A Ga atom (bonded to 4 O; to 5 O without the defect; 3.45 Å from the defect) at interstitial H (charge -1; as H on metal; nearest metals In at 1.8 Å, Ga at 2.1 Å, Ga at 2.6 Å, Ga at 2.8 Å and Ga at 2.8 Å) in amorphous InGaZnO4 (cooled at 3 K/ps) was studied in HSE06 on r²SCAN geometries (remark: such values missed their lab check; a learned potential made the glass; usually not the lowest form at this charge; includes a lasting rearrangement of the glass), where its NQCC C_Q for Ga-71 equals -20.8 MHz.
Within rev-vdW-DF2, iPrOH adsorbed on bare CoSi2(111), ending in a Si-Co-Si trilayer (associative (non-dissociative) adsorption at 0.91 nm⁻²) (remark: not checked against measurements) is found to have an E$_{slab}$+ads − E$_{slab}$ − E$_{ads}$,free of -0.78 eV.